Crystal & Symmetry & Functional & Result \\
\hline
Mg$_{2}$Pd$_{8}$In & No. 12 & DFT-r2SCAN & Pd-4d N(E$_{F}$) per eV per Pd atom 0.26; In-5s N(E$_{F}$) per eV per In atom 0.079; In-5p N(E$_{F}$) per eV per In atom 0.35 \\
Rh$_{4}$SnAs$_{3}$ & No. 6 & DFT-r2SCAN & Rh-4d N(E$_{F}$) per eV per Rh atom 0.53; Sn-5s N(E$_{F}$) per eV per Sn atom 0.036; Sn-5p N(E$_{F}$) per eV per Sn atom 0.15; As-4s N(E$_{F}$) per eV per As atom 0.070; As-4p N(E$_{F}$) per eV per As atom 0.24 \\
Sc$_{4}$Ti$_{2}$Ga$_{3}$N$_{3}$ & No. 15 & DFT-r2SCAN & Sc-3d N(E$_{F}$) per eV per Sc atom 0.58; Ti-3d N(E$_{F}$) per eV per Ti atom 0.98; Ga-4s N(E$_{F}$) per eV per Ga atom 0.026; Ga-4p N(E$_{F}$) per eV per Ga atom 0.31; N-2p N(E$_{F}$) per eV per N atom 0.055 \\
KNaMnSe$_{3}$ & No. 2 & r2SCAN+rVV10 & Mn-3d N(E$_{F}$) per eV per Mn atom 0.23; Se-4p N(E$_{F}$) per eV per Se atom 0.34 \\